Computed values

HSE predicts that Ag2TlNbO4 (space group #121) has a density of 6.891 g/cm³, a mean distance to the nearest neighbour of 2.098 Å, a lattice constant a of 5.859 Å, a lattice constant c of 8.100 Å and a mean distance from the Ag site to its 4 nearest neighbours of 2.352 Å.